DFT results

hydroxylated anatase TiO<sub>2</sub>(001) surface (4.7 terminal OH/nm²), O atom (bonded to Mo, and to Ti of the surface) of intact adsorbed MoO2Cl2, at a coverage of 0.78/nm²
functional: HSE06 ΔSCF on r2SCAN+rVV10 geometries
remark: not checked against measurements; the real surface's full reconstruction is left out
ΔBE(O 1s) vs. O bonded to Mo in MoO<sub>2</sub>Cl<sub>2</sub>(g): -1.48 eV

Al<sub>2</sub>O<sub>3</sub>-covered Si(001), O atom (bonded to 1 H at 0.99 Å and 2 Al at 1.78 to 1.79 Å; bonded to the added H; 2.1 Å into the amorphous Al2O3 from the interface) at interstitial H (charge +1; 1.5 Å into the amorphous Al2O3 from the interface) in a stack
functional: r2SCAN ΔSCF on HSE06 geometries
remark: atoms' shifts narrowly missed their lab check; one small model of the interface
O 1s BE shift (reference: mean peak position inside the amorphous Al<sub>2</sub>O<sub>3</sub>, defect absent): 2.42 eV

bare (0001)-oriented slab of hexagonal La<sub>2</sub>O<sub>3</sub>, O atom (bonded to C, and to 2 La of the surface) of intact adsorbed acetic acid, at a coverage of 0.83/nm²
functional: PBEsol ΔSCF on r2SCAN+rVV10 geometries
remark: its lab check passed, but had no case like this; the substrate's O line converged slowly; at best metastable, as a reacted form is lower; a little less sure, as it converged slowly
XPS chemical shift of O 1s from the substrate component: 1.60 eV

GeO2 on Ge(001), O atom (bonded to 2 Ge at 1.74 to 1.76 Å with an angle of 128°; 4.2 Å from the defect's centre; at the interface) at a Ge dangling bond (backed by three Ge) (charge 0; spin moment 1 μB; 1.4 Å into the Ge from the interface) in a stack
functional: r2SCAN ΔSCF on HSE06 geometries
remark: atoms' shifts narrowly missed their lab check; one small model of the interface; the mean of any spin-split line
ΔBE (O 1s, same atom, with defect minus without): 0.00 eV

HfO<sub>2</sub>/SiO<sub>2</sub> on s-Si<sub>0.75</sub>Ge<sub>0.25</sub>(001) (pseudomorphic to Si), O atom (bonded to 2 Si at 1.66 Å with an angle of 165°; 3.2 Å from the defect's centre; 2.8 Å into the amorphous SiO2 from the SiO2/HfO2 interface nearest the channel's lower face) at a Si dangling bond (backed by two Ge and one Si) with added F (charge 0; at the Si0.75Ge0.25/SiO2 interface at the channel's lower face) in a stack
functional: r2SCAN ΔSCF on HSE06 geometries
remark: atoms' shifts narrowly missed their lab check; one small model of the interface; the alloy is an ordered stand-in
O 1s BE shift vs. the mean BE inside defect-free a-SiO<sub>2</sub> on the channel's top surface: 0.45 eV

amorphous Al2O3 on amorphous InGaZn4O7, O atom (bonded to 3 Zn at 1.84 to 2.28 Å and 1 In at 2.20 Å; 2.6 Å from the defect's centre; 2.8 Å into the amorphous InGaZn4O7 from the interface) at an O vacancy (charge +2; 2.2 Å into the amorphous InGaZn4O7 from the interface) in a stack
functional: PBEsol ΔSCF on HSE06 geometries
remark: atoms' shifts narrowly missed their lab check; one small model of the interface
ΔBE (O 1s, same atom, with defect minus without): 1.00 eV
ΔE<sub>B</sub>^initial(O 1s) vs. the same atom without the defect: 1.04 eV
final-state contribution to the O 1s core-level shift relative to the same atom without the defect: -0.04 eV

rhombohedral lanthanum aluminium oxide, (N<sub>O</sub> + Hf<sub>Al</sub>) complex, charge 0, atom: O with 1 Al at 1.84 Å, 1 Hf at 2.04 Å and 4 La at 2.47 to 3.05 Å, 2.0 Å from the defect
functional: HSE06 ΔSCF on r2SCAN geometries
remark: such values missed their lab check
O 1s core-level binding energy shift from the defect-free crystal: 0.20 eV

a-HfO<sub>2</sub> on a-InGaZnO<sub>4</sub>, O atom (bonded to 2 Ga at 1.81 to 1.82 Å with an angle of 110°; 3.7 Å from the defect's centre; 4.4 Å into the amorphous InGaZnO4 from the interface) at a Ga vacancy with added 2 H (charge -1; 4.0 Å into the amorphous InGaZnO4 from the interface) in a stack
functional: r2SCAN ΔSCF on HSE06 geometries
remark: atoms' shifts narrowly missed their lab check; one small model of the interface; includes a wider rearrangement of the stack; the passivant doesn't stay bonded at the defect
O 1s BE shift (reference: mean peak position inside the amorphous InGaZnO<sub>4</sub>, defect absent): -0.28 eV

heterostructure of SiO<sub>2</sub> on 4H-SiC with (11-20) substrate orientation, O atom (bonded to 1 C at 1.48 Å and 1 Si at 1.70 Å with an angle of 119°; 2.6 Å from the defect's centre; 0.9 Å into the amorphous SiO2 from the interface) at an O vacancy (charge 0; 3.1 Å into the amorphous SiO2 from the interface) in a stack
functional: HSE06 ΔSCF
remark: atoms' shifts narrowly missed their lab check; one small model of the interface
ΔBE (O 1s, same atom, with defect minus without): -0.21 eV

non-crystalline In–Ga–Zn oxide with [In]:[Ga]:[Zn] = 1:3:2, O atom (of those within 4 Å) whose 1s level changes most at an O vacancy (charge 0)
functional: LAK ΔSCF on r2SCAN geometries
remark: not checked against measurements; a learned potential made the glass; some sites include a lasting rearrangement of the glass
mean O 1s binding energy of the 4 sites bound to 1 In, 2 Ga and 1 Zn minus that of all O atoms in the defect-free film: 0.44 eV
mean O 1s binding energy of the 3 sites bound to 1 In, 1 Ga and 1 Zn minus that of all O atoms in the defect-free film: -0.26 eV

Al2O3 on Ge(001), O atom (bonded to 1 Al at 1.86 Å and 2 Ge at 1.91 to 1.93 Å; 4.2 Å from the defect's centre; 0.6 Å into the amorphous Al2O3 from the interface) at a Ge dangling bond (backed by three Ge) with N in place of the Ge (charge -2; 1.2 Å into the Ge from the interface) in a stack
functional: PBEsol ΔSCF on HSE06 geometries
remark: atoms' shifts narrowly missed their lab check; one small model of the interface
O 1s BE shift (reference: mean peak position inside the amorphous Al<sub>2</sub>O<sub>3</sub>, defect absent): 0.21 eV
O 1s initial-state shift with respect to the average binding energy in the interior of the amorphous Al<sub>2</sub>O<sub>3</sub> without the defect: 1.63 eV
O 1s binding energy shift arising from final-state effects, relative to the average line inside the amorphous Al<sub>2</sub>O<sub>3</sub> in the absence of the defect: -1.42 eV

amorphous HfO2 on amorphous InGaZn4O7, O atom (bonded to 2 Zn at 1.95 to 1.97 Å and 1 Hf at 2.06 Å; 3.1 Å from the defect's centre; 0.5 Å into the amorphous InGaZn4O7 from the interface) at an O vacancy (charge 0; 2.7 Å into the amorphous InGaZn4O7 from the interface) in a stack
functional: r2SCAN ΔSCF on HSE06 geometries
remark: atoms' shifts narrowly missed their lab check; one small model of the interface
ΔBE (O 1s, same atom, with defect minus without): 0.04 eV

a-ZrO<sub>2</sub> on a-SiO<sub>2</sub>, O atom (bonded to 1 Si at 1.64 Å and 2 Zr at 2.08 to 2.75 Å; 3.5 Å from the defect's centre; 0.9 Å into the amorphous SiO2 from the interface) at interstitial H (charge +1; 2.0 Å into the amorphous SiO2 from the interface) in a stack
functional: r2SCAN ΔSCF on HSE06 geometries
remark: atoms' shifts narrowly missed their lab check; one small model of the interface
ΔBE (O 1s, same atom, with defect minus without): 0.24 eV

α-Al2O3 (space group R-3c), Hf on Al's site next to interstitial O, charge +1, atom: O with 1 O at 1.43 Å and 3 Al at 1.87 to 1.99 Å, bonded to the defect's own O
functional: PBEsol ΔSCF on r2SCAN geometries
remark: such values missed their lab check
O 1s core-level binding energy shift from the defect-free crystal: 2.73 eV

β-gallium sesquioxide (space group C2/m), (V<sub>O</sub> + Be<sub>Ga</sub>) complex, charge -1, on the O site with 3 Ga at 1.84 to 1.94 Å and the Ga site with 6 O at 1.94 to 2.07 Å, atom: O with 1 Be at 1.61 Å and 3 Ga at 1.88 to 2.14 Å, 1.6 Å from the defect
functional: PBEsol ΔSCF on r2SCAN geometries
remark: such values missed their lab check
O 1s binding energy shift with respect to the corresponding site in the pristine bulk: -0.21 eV
O 1s binding energy minus its site-averaged value in the defect-free lattice: -0.10 eV

a-Al<sub>2</sub>O<sub>3</sub> on a-InGa<sub>3</sub>Zn<sub>2</sub>O<sub>8</sub>, O atom (bonded to 1 H at 0.97 Å, 1 Ga at 1.95 Å and 2 Zn at 2.02 to 2.10 Å; bonded to the added H; 2.4 Å into the amorphous InGa3Zn2O8 from the interface) at W on Ga's site with added H (charge +4; 2.5 Å into the amorphous InGa3Zn2O8 from the interface) in a stack
functional: HSE06 ΔSCF
remark: atoms' shifts narrowly missed their lab check; one small model of the interface; includes a wider rearrangement of the stack; an unsure alignment; a lower structure may be missing
O 1s BE shift (reference: mean peak position inside the amorphous InGa<sub>3</sub>Zn<sub>2</sub>O<sub>8</sub>, defect absent): 2.94 eV

hydroxylated m-HfO<sub>2</sub>(-111) termination (per nm²: 2.3 terminal OH, 2.3 μ-OH, 2.3 H<sub>2</sub>O), O atom (bonded to C, and to Hf of the surface; accepting an H bond from O) of intact adsorbed acetylacetone (enol), at a coverage of 0.76/nm²
functional: r2SCAN ΔSCF on r2SCAN+rVV10 geometries
remark: not checked against measurements; at best metastable, as a reacted form is lower
core-level shift (CLS) of O 1s with respect to O bound to C in the free acetylacetone molecule: 0.19 eV
initial-state part of the O 1s shift (relative to O bonded to C in gaseous Hacac): 1.43 eV
final-state shift ΔE<sub>f</sub> of the O 1s level relative to O bonded to C in gaseous 2,4-pentanedione: -1.24 eV

a-Al<sub>2</sub>O<sub>3</sub> on a-In<sub>3</sub>GaZn<sub>2</sub>O<sub>8</sub>, O atom (bonded to 1 Ga at 1.84 Å and 2 In at 2.15 to 2.18 Å; 5.1 Å from the defect's centre; 1.3 Å into the amorphous In3GaZn2O8 from the interface) at an O vacancy (charge 0; 1.1 Å into the amorphous In3GaZn2O8 from the interface) in a stack
functional: PBEsol ΔSCF on HSE06 geometries
remark: atoms' shifts narrowly missed their lab check; one small model of the interface; includes a wider rearrangement of the stack; atoms move off their sites
O 1s BE shift (reference: mean peak position inside the amorphous In<sub>3</sub>GaZn<sub>2</sub>O<sub>8</sub>, defect absent): -0.27 eV
O 1s initial-state shift with respect to the average binding energy in the interior of the amorphous In<sub>3</sub>GaZn<sub>2</sub>O<sub>8</sub> without the defect: -0.47 eV
O 1s binding energy shift arising from final-state effects, relative to the average line inside the amorphous In<sub>3</sub>GaZn<sub>2</sub>O<sub>8</sub> in the absence of the defect: 0.20 eV

a-HfO<sub>2</sub> on a-Al<sub>2</sub>O<sub>3</sub>, O atom (bonded to 4 Hf at 2.11 to 2.59 Å; 4.5 Å from the defect's centre; 3.4 Å into the amorphous HfO2 from the other interface) at an O vacancy (charge +1; spin moment 1 μB; 4.1 Å into the amorphous HfO2 from the interface) in a stack
functional: PBEsol ΔSCF on HSE06 geometries
remark: atoms' shifts narrowly missed their lab check; one small model of the interface; the mean of any spin-split line; includes a wider rearrangement of the stack
O 1s BE shift (reference: mean peak position inside the amorphous HfO<sub>2</sub>, defect absent): -0.10 eV

underdense amorphous InGaZnO<sub>4</sub> of density 5.53 g/cm³, O atom (neighbours Ga at 1.80 Å (which has 4 O), In at 2.13 Å (5 O), In at 2.20 Å (5 O); 2.74 Å from the defect) at an O vacancy (charge 0; the missing O was bonded to 2 In and 2 Ga; nearest metals Ga at 1.8 Å, In at 1.9 Å, Ga at 2.4 Å, In at 2.6 Å and Ga at 3.4 Å)
functional: LAK ΔSCF on r2SCAN geometries
remark: not checked against measurements; a learned potential made the glass
E<sub>B</sub>(O 1s) − ⟨E<sub>B</sub>(O 1s, defect-free film)⟩: 0.33 eV

bare Si0.5Ge0.5(100), with buckled dimers (p(2×2)), O atom (bonded to O, and to Ge of the surface) of intact adsorbed O3, coverage 0.82 per nm²
functional: PBEsol ΔSCF on r2SCAN+rVV10 geometries
remark: not checked against measurements; one random arrangement of the alloy; at best metastable, as a reacted form is lower; less sure, as electrons probably drifted into a level that the hole pulls down
O 1s binding energy shift relative to O bonded to O in gas-phase O<sub>3</sub>: -5.02 eV

amorphous HfO<sub>2</sub> film on a monolayer of WSe<sub>2</sub>, O atom (bonded to 2 Hf at 1.95 to 1.99 Å with an angle of 108°; 4.0 Å from the defect's centre; 0.8 Å into the amorphous HfO2 from the interface) at a Se vacancy with added 2 H (charge -1; spin moment 1 μB; 2.0 Å into the monolayer WSe2 from the interface) in a stack
functional: PBEsol ΔSCF on HSE06+D3(BJ) geometries
remark: atoms' shifts narrowly missed their lab check; one small model of the interface; the mean of any spin-split line
O 1s BE shift (reference: mean peak position inside the amorphous HfO<sub>2</sub>, defect absent): -0.62 eV

In-Ga-O in the amorphous phase (In:Ga at. ratio 3:1), O atom (neighbours Ga at 1.84 Å (which has 5 O), Ga at 2.01 Å (6 O), In at 2.14 Å (5 O), In at 2.33 Å (5 O); 2.84 Å from the defect) at an O vacancy holding one H (charge +1; as H on metal; the missing O was bonded to 4 In; nearest metals In at 2.2 Å, In at 2.4 Å, In at 2.6 Å, In at 2.7 Å and Ga at 2.9 Å)
functional: LAK ΔSCF on r2SCAN geometries
remark: not checked against measurements; a learned potential made the glass; without the cell's charged background, about 0.2 eV higher per unit of positive charge
E<sub>B</sub>(O 1s) − ⟨E<sub>B</sub>(O 1s, defect-free film)⟩: 0.50 eV

non-crystalline In–Ga–Zn oxide with [In]:[Ga]:[Zn] = 2:1:3, O atom (neighbours Zn at 1.92 Å (which has 4 O), Zn at 2.02 Å (4 O), In at 2.16 Å (5 O), Zn at 2.16 Å (4 O); 2.25 Å from the defect) at an O vacancy (charge 0; the missing O was bonded to 3 In and 1 Zn; nearest metals In at 1.9 Å, Zn at 2.3 Å, In at 2.4 Å, In at 2.5 Å and Zn at 2.8 Å)
functional: r2SCAN ΔSCF
remark: not checked against measurements; a learned potential made the glass; it may ionize in a larger cell
E<sub>B</sub>(O 1s) − ⟨E<sub>B</sub>(O 1s, defect-free film)⟩: -0.38 eV